Simulation summary

formula	case	method	remark	¹³⁹La isotropic hyperfine coupling constant [MHz]	axial component T of the ¹³⁹La A-tensor (A∥ = a_iso + 2T) [MHz]
hexagonal lanthanum oxide	Sc substitutional on La (Sc_{La}), charge -1, spin 1/2, about Cs symmetry, nucleus: La with 7 O at 2.36 to 2.84 Å, 5.34 Å from the atom with the most spin	r2SCAN on HSE06 geometries	hardly checked against measurements for such a metal; the cell is far too small for this state; the orbital term is left out, and may be large; the isotropic part lacks core polarization	-8.34	3.59